Calculated properties

Crystal	Symmetry	System	Theory	Density of states within about 0.2 eV of the Fermi level [states/eV per atom]
trigonal ZrReS3Te	P3m1, No. 156	-1.2% (0001) biaxial strain	PBE	0.909